DFT results

1. ordered Hf0.75Zr0.25O2 (space group P-4m2), +1% (100) biaxial strain: r²SCAN average electron effective mass 1.12 m0
2. YScGa4N6 (space group Cm), +2.4% (001) biaxial strain, out-of-plane dimension fixed: PBE average electron effective mass 0.39 m0
3. ordered LiTa0.5Nb0.5O3 (space group R3), +0.75% (0001) biaxial strain: PBE (remark: doubtful) average electron effective mass 1.40 m0
4. TiSiO4 (space group P-3m1): PBEsol average electron effective mass 1.22 m0
5. MgGeO2 (space group Cmc21), uniaxially strained by -0.75% along [010]: LDA average electron effective mass 0.39 m0
6. ScGaO3 (space group R32): LDA average electron effective mass 0.42 m0
7. W2S3Se, sheet, -1% biaxial strain in its plane: PBE (remark: doubtful) average electron effective mass 0.49 m0
8. KSrHfBiO6 (space group F-43m), +1.5% (111) biaxial strain: GLLB-SC (remark: doubtful) average electron effective mass 0.35 m0
9. Mo2SSe2Te (space group P3m1), +1.5% biaxial strain in the (0001) plane, other dimensions held: LDA average electron effective mass 0.63 m0
10. ordered Hf0.5Zr0.25Ti0.25O2 (space group C222), +1.5% (001) biaxial strain: rev-vdW-DF2 (remark: doubtful) average electron effective mass 0.91 m0
11. Y2InN3 (space group Immm): MS2 average electron effective mass 0.39 m0
12. Mg2ZnO3 (space group P-3m1), +0.8% uniaxial strain along [0001]: PBEsol average electron effective mass 0.30 m0
13. As2S3 (space group P-1), uniaxially strained by -2.25% along [100]: LDA average electron effective mass 0.67 m0
14. PbSnSSe (space group Amm2), uniaxially strained by -0.8% along [100]: r²SCAN+rVV10 (remark: doubtful) average electron effective mass 0.22 m0
15. Sr2HfZrO6 (space group P4/mmm): PBEsol average electron effective mass 0.48 m0
16. CoSbS (space group P213), uniaxially strained by -1% along [001]: LDA average electron effective mass 4.52 m0
17. Rb5CuSe3 (space group P-62m): r²SCAN+D3(BJ) average electron effective mass 0.29 m0
18. ordered MoS0.5Te1.5 (space group Imm2), -0.5% (010) biaxial strain: r²SCAN+rVV10 average electron effective mass 0.63 m0
19. anatase (TiO2), +0.5% (110) biaxial strain: RPBE average electron effective mass 0.62 m0; vs expt.: unstrained TiO2 (anatase, I41/amd): electron mass = 1 m_e (approximate)
20. ordered Ba0.5Sr0.5HfO3 (space group Amm2), +2% (001) biaxial strain, out-of-plane dimension fixed: mBJ average electron effective mass 0.56 m0
21. alpha-NaOH (space group Cmcm), +4.5% biaxial strain in the (001) plane: PBEsol+D3(BJ) average electron effective mass 0.49 m0
22. Sc3In2AlN6 (space group P3m1): AM05 average electron effective mass 0.26 m0
23. ordered ZnSe0.5Te0.5 (space group Pm), -0.75% (001) biaxial strain: PBEsol average electron effective mass 0.09 m0
24. ordered Cd0.5Zn0.5Se0.5Te0.5 (space group Pmm2): PBE average electron effective mass 0.06 m0
25. α-GeSe, uniaxially strained by -0.75% along [001]: r²SCAN+rVV10 average electron effective mass 0.25 m0
26. LaYO3 (space group C2/m), -1% (001) biaxial strain: PW91 average electron effective mass 1.39 m0
27. Al2PBr (space group R3m): PBE+D3(BJ) average electron effective mass 0.42 m0
28. ordered Ga0.8Al0.2P (space group Imm2), -1.5% (010) biaxial strain: PBE average electron effective mass 0.38 m0
29. TaVO5 (space group P21/m), at 4.5 GPa: r²SCAN (remark: doubtful) average electron effective mass 4.11 m0
30. WMoO6 (space group Pmc21): vdW-DF-C09 average electron effective mass 0.77 m0
31. BaSrTi2O6 (space group P4/mmm), on the lattice of BaSrHf2O6: r²SCAN average electron effective mass 0.70 m0
32. Pb2Zn3S4Se (space group R3m): PBE average electron effective mass 0.87 m0